{"formula": "rock-salt ZrN", "sg": "Fm3̄m, No. 225", "xc": "LDA", "average DOS within approximately ±0.2 eV of the Fermi level [states/eV per atom]": 0.314, "mean Fermi velocity ⟨vF⟩ [10⁵ m/s]": 10.65}
{"formula": "titanium zirconium niobium nitride (TiZr₂NbN₄)", "sg": "P6̄m2, No. 187", "xc": "PBEsol", "average DOS within approximately ±0.2 eV of the Fermi level [states/eV per atom]": 0.406, "arithmetic mean of the Voigt and Reuss shear moduli [GPa]": 153.3, "isotropic Young's modulus in the Voigt–Reuss–Hill (VRH) scheme [GPa]": 390.0, "second-order elastic constant C11 [GPa]": 518.1, "second-order elastic constant C12 [GPa]": 168.9, "second-order elastic constant C13 [GPa]": 152.8}
{"formula": "hcp Mg", "sg": "P6₃/mmc, No. 194", "case": "+1.5% equibiaxial strain in (101̄0)", "xc": "PBE+rVV10L", "average DOS within approximately ±0.2 eV of the Fermi level [states/eV per atom]": 0.426, "direction-averaged Drude plasma frequency [eV]": 7.803, "(ρλ)_avg over directions [10⁻¹⁶ Ω m²]": 9.434, "mean biaxial stress (tension positive) [GPa]": 0.529}
{"formula": "TaW₂ intermetallic", "sg": "I4/mmm, No. 139", "xc": "rev-vdW-DF2", "average DOS within approximately ±0.2 eV of the Fermi level [states/eV per atom]": 0.399, "mean Fermi velocity ⟨vF⟩ [10⁵ m/s]": 7.835}
{"formula": "TaW₂CN₂", "sg": "P6̄m2, No. 187", "case": "keeping the TaNb₂CN₂ lattice", "xc": "LDA", "average DOS within approximately ±0.2 eV of the Fermi level [states/eV per atom]": 0.320}
{"formula": "TaMo intermetallic", "sg": "Pm3̄m, No. 221", "case": "keeping the WMo lattice", "xc": "PBEsol", "average DOS within approximately ±0.2 eV of the Fermi level [states/eV per atom]": 0.521, "mean Fermi velocity ⟨vF⟩ [10⁵ m/s]": 8.970, "arithmetic mean of the Voigt and Reuss shear moduli [GPa]": 109.3, "isotropic Young's modulus in the Voigt–Reuss–Hill (VRH) scheme [GPa]": 292.7, "second-order elastic constant C11 [GPa]": 491.2, "second-order elastic constant C12 [GPa]": 209.2}
{"formula": "calcium nickel germanide (CaNi₂Ge₂)", "sg": "I4/mmm, No. 139", "xc": "LDA", "average DOS within approximately ±0.2 eV of the Fermi level [states/eV per atom]": 0.597}
{"formula": "hcp Zn", "sg": "P63/mmc", "xc": "rev-vdW-DF2", "remark": "doubtful: it relaxed to a cell whose proportions differ from the given one's by over 8%", "average DOS within approximately ±0.2 eV of the Fermi level [states/eV per atom]": 0.201, "mean Fermi velocity ⟨vF⟩ [10⁵ m/s]": 14.29}